DFT results

r2SCAN run on RhO2 (space group P42/mnm), (110) surface, 12.7 Å film finished: density of states within about 0.2 eV of the Fermi level = 0.698 states/eV per atom
PBE run on hcp Ru (space group P6_3/mmc, No. 194), (0001) surface plane, t_film = 8.5 Å finished: density of states within about 0.2 eV of the Fermi level = 1.281 states/eV per atom
LDA run on Si3CGe2 (space group P3m1, No. 156) finished: density of states within about 0.2 eV of the Fermi level = 0.140 states/eV per atom
PBEsol run on Hf2TiCN2 (space group P3m1), (11-20) surface, 6.3 Å film (remark: doubtful) finished: density of states within about 0.2 eV of the Fermi level = 0.516 states/eV per atom
PBE run on L12 PdCu3 (space group Pm-3m), (111) surface, 6.4 Å film (remark: doubtful) finished: density of states within about 0.2 eV of the Fermi level = 0.284 states/eV per atom
r2SCAN run on ZrN (zirconium nitride) (space group P6_3/mmc, No. 194), (10-10) surface plane, t_film = 5.5 Å finished: density of states within about 0.2 eV of the Fermi level = 0.351 states/eV per atom
PBEsol run on PtNiAl2 (space group P21), (100) surface, 9.5 Å film finished: density of states within about 0.2 eV of the Fermi level = 0.384 states/eV per atom
PBEsol run on ZrVC2 (zirconium vanadium carbide) (space group P4/mmm, No. 123), (110) surface plane, t_film = 4.4 Å finished: density of states within about 0.2 eV of the Fermi level = 0.628 states/eV per atom
PBEsol run on rock-salt ScBi (space group Fm-3m, No. 225), (001) surface plane, t_film = 14.9 Å finished: density of states within about 0.2 eV of the Fermi level = 0.196 states/eV per atom
PBEsol run on Mn2NiAuSb2 (manganese nickel gold antimonide) (space group R3m, No. 160), (11-20) surface plane, t_film = 6.4 Å finished: density of states within about 0.2 eV of the Fermi level = 0.520 states/eV per atom, spin polarisation near the Fermi level = 5.59 %
r2SCAN run on Hf2CN (space group R-3m), (11-20) surface, 8.0 Å film finished: density of states within about 0.2 eV of the Fermi level = 0.253 states/eV per atom
PBE run on W3Ge2Si4 (space group Fmm2), (010) surface, 20.6 Å film finished: density of states within about 0.2 eV of the Fermi level = 0.402 states/eV per atom
revPBE run on rock-salt GeC, (001) surface plane, t_film = 8.7 Å (remark: doubtful) finished: density of states within about 0.2 eV of the Fermi level = 0.422 states/eV per atom
revPBE run on IrMoO5 (space group Amm2), (010) surface, 9.8 Å film finished: density of states within about 0.2 eV of the Fermi level = 0.313 states/eV per atom
LDA run on MoSi2-type Au2Al (space group I4/mmm), (110) surface, 4.7 Å film finished: density of states within about 0.2 eV of the Fermi level = 0.391 states/eV per atom
r2SCAN run on CdO (cadmium oxide), (10-10) surface slab, ~12 Å thick, outermost Cd replaced by Cu finished: density of states within about 0.2 eV of the Fermi level = 0.065 states/eV per atom, spin polarisation near the Fermi level = -78.08 %, largest spin moment on one atom = 0.573 μB
WC run on bcc Mo, (001) surface plane, t_film = 6.3 Å finished: density of states within about 0.2 eV of the Fermi level = 1.409 states/eV per atom
PBE+D3(BJ) run on 2H-NbS2 (space group P6_3/mmc, No. 194) finished: density of states within about 0.2 eV of the Fermi level = 0.868 states/eV per atom
PBEsol run on YGa2 intermetallic (space group P6/mmm, No. 191), (11-20) surface plane, t_film = 6.3 Å finished: density of states within about 0.2 eV of the Fermi level = 0.824 states/eV per atom
LDA run on MoReS4 (space group C2/m), sheet, 1 layer finished: density of states within about 0.2 eV of the Fermi level = 0.474 states/eV per atom
PBEsol run on Ta2N (space group P-31m), (10-10) surface, 18.2 Å film finished: density of states within about 0.2 eV of the Fermi level = 0.507 states/eV per atom
PBE run on TiTaNbC3 (titanium tantalum niobium carbide) (space group I4mm, No. 107), (110) surface plane, t_film = 4.4 Å finished: density of states within about 0.2 eV of the Fermi level = 0.406 states/eV per atom
PBE run on Fe2P-type Pt2Ge (space group P-62m, No. 189), (10-10) surface plane, t_film = 5.9 Å finished: density of states within about 0.2 eV of the Fermi level = 0.421 states/eV per atom
PBE run on Co2NiSi6 (cobalt nickel silicide) (space group Immm, No. 71), (100) surface plane, t_film = 5.7 Å finished: density of states within about 0.2 eV of the Fermi level = 0.485 states/eV per atom